Simulation summary

At the DFT (r2SCAN) level, Cl at an interstitial site (Clᵢ) in iridium dioxide [P4₂/mnm, tetragonal] (competing low-energy geometry, Cl_O plus the kicked-out O in an off-lattice position, Cl coordination: 3 Ir + 5 O, d(Cl–nearest ideal O site) = 0.38 Å) shows a Cl vibrational energy ħω (lowest of three modes, frozen host lattice) of 26 meV, an intermediate ħω of the three localized Cl modes in a rigid host lattice of 54 meV and a ħω_max of the three Cl modes (fixed host) of 64 meV.

According to DFT (r2SCAN), Cl trapped at a vacancy of Al in TiAl [P4/mmm] (Cl next to 4 Ti and 4 Al) (remark: run without spin, though r2SCAN would give the crystal moments) has a Cl vibrational energy ħω (lowest of three modes, frozen host lattice) of 27 meV, an intermediate ħω of the three localized Cl modes in a rigid host lattice of 29 meV and a ħω_max of the three Cl modes (fixed host) of 29 meV.

At the DFT (r2SCAN) level, Cl at an interstitial site (Clᵢ) in titanium monocarbide [Fm3̄m, cubic] (ground-state site, kick-out geometry with Cl on the C site, Cl neighbors: 6 Ti and 4 C, matrix C shifted off-lattice) shows a Cl vibrational energy ħω (lowest of three modes, frozen host lattice) of 42 meV, an intermediate ħω of the three localized Cl modes in a rigid host lattice of 45 meV and a ħω_max of the three Cl modes (fixed host) of 46 meV.